Simulation summary

r²SCAN gives the CaDy2ThS6(101) surface [P21/m, monoclinic] (remark: 4f levels left out) an E_vac − E_VBM of 6.06 eV.

r2SCAN+rVV10 predicts that the (100) surface of BaCS3 [Pna21] has an E_vac − E_VBM of 4.75 eV.

r²SCAN predicts that the (100) surface of ZrNF [P21/c] has an E_vac − E_VBM of 5.64 eV.

r2SCAN+rVV10 gives the (0001) surface of K2BaO2 [R-3m] an E_vac − E_VBM of 1.38 eV.

r2SCAN+rVV10 gives the SrAl2Te4(100) surface [I422, tetragonal] an E_vac − E_VBM of 5.83 eV.

GGA-PBE predicts that the B1 cadmium selenide(100) surface has an E_vac − E_VBM of 5.12 eV. As measured, CdSe (phase not stated) has an ionisation energy of 6.62 eV (photothreshold).

r2SCAN+rVV10 predicts that the (110) surface of KFe(CN)3 [Fm-3m] (no spin) has an E_vac − E_VBM of 5.62 eV.

r²SCAN predicts that the (01-13) surface of Li2SrO2 [P-3m1] has an E_vac − E_VBM of 3.88 eV.